Calculated properties

Compound, Symmetry, System, Theory, Remark, Result
β-Si3N4(10-10) with 4.5 NH2/nm² and 4.5 NH/nm², -, "gain peak (mostly the antisymmetric C-H stretch of CH3 bonded to N; the lower in wavenumber of 2 such) in the infrared difference spectrum (after less before, reacting groups only, field normal to the surface, 20 cm-1 line width) of the step N-H* + Hf(NMe2)4 → N-Hf(NMe2)3* + HNMe2, 1.3 nm² cell", r2SCAN+rVV10, such values missed their lab check in r2SCAN+rVV10; the product may have lower forms, harmonic wavenumber 2881 cm-1
NbN, P-6m2, "In on N's site, rich limits set by the pure elements or spontaneous vacancies, ignoring other compounds", optB86b-vdW on r2SCAN geometries, not checked against measurements, "solution energy of In under Nb-rich conditions, relative to bulk In 9.59 eV; solution energy of In under N-rich conditions, relative to bulk In 12.26 eV"
a-GaZnO (Ga:Zn = 1:1), -, "O atom (bonded to 1 Ga and 3 Zn; 3.33 Å from the defect) at interstitial H (charge +1; as a hydroxyl; nearest metals Zn at 2.4 Å, Zn at 2.5 Å, Zn at 2.5 Å, Ga at 3.0 Å and Zn at 3.0 Å)", HSE06 on r2SCAN geometries, such values missed their lab check; a learned potential made the glass, oxygen-17 quadrupolar coupling C_Q 3.37 MHz
4H-SiC, -, "substitutional magnesium on the silicon site paired with a silicon-on-carbon antisite defect, 4H polytype, charge +1, spin 1/2, on the hexagonal site of Si and the quasi-cubic site of C, about Cs symmetry, nucleus: Si with 3 C at 1.86 to 1.89 Å and 1 Si at 2.47 Å, 2.47 Å from the atom with the most spin, mean of 2 alike", PBEsol on HSE06 geometries, this charge is never the stable one, net spin within the atom's Voronoi cell 0.142 electrons
low-density amorphous structure of InGaZnO4 at 4.75 grams per cubic centimetre, -, "O atom (bonded to 2 Ga and 1 Zn; 3.60 Å from the defect) at an O vacancy (charge +2; the missing O was bonded to 1 In and 3 Zn; nearest metals Zn at 2.0 Å, Zn at 2.5 Å, In at 2.5 Å, Zn at 2.9 Å and Zn at 3.2 Å)", r²SCAN, "not checked against measurements; a learned potential made the glass; without the cell's charged background, about 0.2 eV higher per unit of positive charge; with the core hole its sign may differ", "O 1s binding energy shift in the initial-state approximation, relative to the O mean in the pristine film 0.11 eV; O 1s binding energy shift in the initial-state approximation, relative to the same atom without the defect -0.09 eV"
"ZrO2:(Sc,W) in the polar Pca2₁ phase, on 12.5% and 6.25% of cation sites respectively", -, "stress-free, one quasi-random Zr26Sc4W2O64 cell, uniform polarization reversal with oxygen crossing the cation planes, through Pbcm", HSE06 on r2SCAN+rVV10 geometries, not checked against measurements, ΔE_sw (switching barrier) 177.9 meV per formula unit
α-cristobalite SiO2(101) at a hydroxyl coverage of 4.9 nm⁻² (one OH per silanol Si), -, "reaction O-SiMe2Cl* + NH3 → O-SiMe2(NH2)* + HCl (co-reactant's ligand exchange; following O-H* + SiMe2Cl2 → O-SiMe2Cl* + HCl; the grafted Si is bonded to one O of the surface), 1.63 nm² cell", transition-state theory on rev-vdW-DF2//r2SCAN+rVV10, r2SCAN+rVV10 missed its lab check on barriers; a higher saddle may lie on the way; the products lie above the transition state, common logarithm of the reaction rate in s⁻¹ per open site under 1 Torr of reactant gas at 100 °C -2.2; common logarithm of the reaction rate in s⁻¹ per open site under 1 Torr of reactant gas at 200 °C -1.5; common logarithm of the reaction rate in s⁻¹ per open site under 1 Torr of reactant gas at 300 °C -1.1; common logarithm of the reaction rate in s⁻¹ per open site under 1 Torr of reactant gas at 400 °C -0.7; common logarithm of the rate coefficient in s⁻¹ for reaction from the adsorbed state at T = 100 °C 0.3; common logarithm of the rate coefficient in s⁻¹ for reaction from the adsorbed state at T = 200 °C 2.6
SiO2 on Si0.75Ge0.25(110) coherently strained to Si, -, "Si dangling bond (backed by three Si, a centre of the Pb family) near the interface, 0.7 Å into the Si0.75Ge0.25 from interface 2, total charge 0, reaction: Si• + H2O → Si-OH + H", HISS, "one path at one site in one model; the bonds that change differ from those named; the released atom ends up bonded, not free; not checked against measurements", saddle-point energy relative to the neutral dangling bond and H2O at infinite separation 1.37 eV
gaseous GeN, -, name: germanium mononitride, binary-encounter-Bethe (BEB) theory on G0W0 levels//ωB97X-D3(BJ), this method missed its lab check, peak value of the total electron ionisation cross-section Q_ion 5.71 Å²
gas-phase dissociative electron attachment e⁻ + Mg(NH2)(OtBu) → Mg(OtBu)⁻ + NH2, -, -, CCSD(T)//ωB97X-D3(BJ), not checked against measurements, thermochemical reaction threshold ΔE(0 K) 2.29 eV
the gas-phase dissociation CrO2(OEt)2 → CrO2(OEt) + OEt, -, -, B2GP-PLYP-D3(BJ)//ωB97X-D3(BJ), not checked against measurements; the double hybrid and the other functionals disagree; spin-contaminated; a structure keeps a stray imaginary mode, bond dissociation energy (BDE) at 0 K 5.82 eV
monoclinic ZrO2, P21/c, "interstitial N, net spin 1 μB at charge -2 and 0 μB at charge -3", DD-r2SCAN, one charge is never the lowest (negative U); the host also self-traps holes; such values missed their lab check, "vertical emission energy for radiative hole capture at charge state -3 1.54 eV; vertical excitation energy from the VBM to the defect level, initial charge state -2 5.10 eV"
amorphous HfO2 with 6.7 OH per nm², -, "one impact of a neutral 25 eV Ar atom, incident along the normal, on a line that passes 1.81 Å from H 0.8 Å below the top and 1.95 Å from O 1.2 Å below the top, slab at 0 K, depths below the host's highest atom, negative above it", r2SCAN molecular dynamics, "one trajectory, not a mean; a learned potential made the glass", projectile depth at 176.4 fs -3.30 Å
hafnium zirconium oxide HfZrO4, "Pc, no. 7", "substitutional nitrogen on the oxygen site paired with substitutional strontium on the hafnium site, polar orthorhombic phase, Hf and Zr in alternate (001) planes, charge 0, spin 1/2, on the O site with 2 Hf and 1 Zr at a mean 2.11 Å, about C1 symmetry, nucleus: Zr with 6 O at 1.99 to 2.26 Å and 1 N at 2.19 Å, 2.19 Å from the atom with the most spin", PBEsol on HSE06 geometries, the isotropic part lacks core polarization, Zr-91 spin-dipolar hyperfine constant A_dip (A∥ = A_iso + 2A_dip) 0.51 MHz
the gas-phase reaction W(CO)5(NMe3) → W(CO)5 + NMe3, -, -, ωB97M-V//PBE0-D3(BJ), this method missed its lab check, reaction Gibbs free energy at 500 K and 1 bar 63 kJ mol⁻¹; reaction Gibbs free energy at 700 K and 1 bar 29 kJ mol⁻¹
SiO2 on (001) silicon, -, O atom (bonded to 1 Si at 1.60 Å and 1 Al at 1.67 Å with an angle of 140°; bonded to the added Al; 3.7 Å into the amorphous SiO2 from the interface) at a Si dangling bond (backed by three O) with Al in place of the Si (charge 0; 3.2 Å into the amorphous SiO2 from the interface) in a stack, PBEsol ΔSCF on HSE06 geometries, atoms' shifts narrowly missed their lab check; one small model of the interface, "ΔE_B(O 1s) referenced to the average line position inside the a-SiO2 layer without the defect -0.49 eV; initial-state contribution to the O 1s core-level shift relative to the mean line position inside defect-free amorphous SiO2 -0.32 eV; O 1s binding energy shift arising from final-state effects, relative to the average line inside the amorphous SiO2 in the absence of the defect -0.17 eV"
SiO2 on Si0.5Ge0.5(001) coherently strained to Si, -, "Si dangling bond (backed by two Si and one Ge, a centre of the Pb family) near the interface, 0.9 Å into the Si0.5Ge0.5 from interface 1, total charge 0, reaction: Si-H + H2O → Si-OH + H2", RPBE, one path at one site in one model; the reactants have a lower arrangement; not checked against measurements, "energy of the reaction's starting structure, taking the isolated uncharged passivated site plus H2O in vacuum as zero 0.66 eV"
bixbyite In2O3, "Ia-3, no. 206", "substitutional zinc on the indium site, C2-symmetric In site, charge +3, 2 unpaired electrons", HSE06, -, Zn-O bond length (2 nearest O atoms) 1.94 Å; distance from Zn to each of its 3rd to 4th closest O neighbors 2.00 Å; Zn–O distance (5th to 6th nearest O atoms) 2.37 Å
Si–O scission in Si(OH)3-OH by H3PO4(aq), -, "2 further explicit waters, etchant at 1 mol/L, associative path", ωB97M-V/C-PCM//B3LYP-D4, this method missed its lab check, ΔG_PC relative to isolated reactants (T = 25 °C) 2.6 kJ mol⁻¹
sixfold-coordinated site on the α-AlF3 (01-12) surface, -, "reaction Al(OH)* + 2 F* → Al vacancy + AlF2(OH)(g) at a top Al atom (originally bonded to 6 F), 1.92 nm² cell", ωB97M-V//r2SCAN+rVV10, not checked against measurements, E_des(etch product) 5.91 eV
cubic strontium fluoride SrF2, "Fm-3m, no. 225", "fluorite-type structure, in tension along [100], other stresses relaxed", r²SCAN, -, "minimum phonon frequency over q-points commensurate with a small supercell at a tensile strain of 10% (excluding acoustic modes at Γ, imaginary given as negative) 2.61 THz; minimum phonon frequency over q-points commensurate with a small supercell at a tensile strain of 15% (excluding acoustic modes at Γ, imaginary given as negative) 0.98 THz"
aqueous-phase reaction TaO(OH)2-OTaO(OH)2 + H2C2O4 breaking the Ta-O bond (cluster model of Ta2O5), -, "3 further explicit waters, etchant at 1 mol/L, a path on which the metal first binds the new group", ωB97M-V/C-PCM//B3LYP-D4, "this method missed its lab check; the change with temperature is unreliable; the metal has fewer neighbors than in many solids, so may react far more easily than its film; the metal may hold too few waters; ωB97M-V's barriers on metals are below measured ones; forms with a further bridge, which can be much lower, were left out", log10 of the Eyring rate constant per bond (s⁻¹) at 80 °C and 1 M etchant 1.4
"zb-GaN:Li,Ti with Li on 8.33% and Ti on 16.7% of cation sites", -, "stress-free, one quasi-random Ga36Ti8Li4N48 cell", LDA, not checked against measurements, relative energy with respect to the wurtzite phase 55.1 meV per formula unit
cubic BN (F-43m) doped with C on 6.25% of the N sites (5.3×10²¹ cm⁻³), -, "periodic array of neutral dopants, at the undoped r2SCAN lattice, no spin-orbit coupling", LAK on r2SCAN geometries, the same calculation in HSE06 missed its lab check, conductivity effective mass of the undoped host with the same number of holes in the rigid-band model 0.752 m₀; unscreened plasmon energy of the undoped host at matched hole density in the rigid-band approximation (RBA) 3.12 eV